Simulation summary

Within PET-MAD-S 1.6 (machine-learned potential), Sr2AuP (Fm-3m) is found to have a Voigt–Reuss–Hill shear modulus of 28.33 GPa, a Hill-averaged Young's modulus of 70.82 GPa, a C11 of 110.7 GPa, a C12 of 15.48 GPa, a C44 of 19.75 GPa and an isotropic Poisson ratio (VRH) of 0.250. trigonal Au9CdIn2 (P-3m1, no. 164) was studied in MACE-MPA-0 (machine-learned potential), where its Voigt–Reuss–Hill shear modulus equals 13.05 GPa, its Hill-averaged Young's modulus equals 37.65 GPa, its C11 equals 128.7 GPa, its C12 equals 101.7 GPa, its C13 equals 100.5 GPa and its C33 equals 127.5 GPa. Within PET-OMat-S (machine-learned potential), Ga2BP3 (P3m1) is found to have a Voigt–Reuss–Hill shear modulus of 59.26 GPa, a Hill-averaged Young's modulus of 146.9 GPa, a C11 of 168.4 GPa, a C12 of 50.78 GPa, a C13 of 48.21 GPa and a C33 of 221.0 GPa. tetragonal Fe7NiN2 (I4/mmm, no. 139) was studied in PET-OMat-S (machine-learned potential), where its Voigt–Reuss–Hill shear modulus equals 57.77 GPa, its Hill-averaged Young's modulus equals 153.8 GPa, its C11 equals 219.4 GPa, its C12 equals 124.8 GPa, its C13 equals 101.5 GPa and its C33 equals 273.6 GPa.